ZrO2, o-phase, Pbca, antipolar, in-plane lattice fixed to the polar phase's (011) plane at -3% biaxial strain, most stable orientation of this phase by r2SCAN+rVV10 (remark: not checked against measurements) -> energy relative to the polar Pca21 film -18.4 meV per formula unit